Simulation summary

Within hybrid DFT (HSE06), a Sn atom occupying a Pb lattice site (Sn(Pb)) in B1 PbS (doped with 3.7% tin) is found to have a theoretical widest gap near the Fermi level of 0.797 eV and a theoretical gap between filled and empty levels of 0.797 eV. Experiment gives undoped PbS (cubic, Fm-3m) a band gap of 0.41 eV (298 K).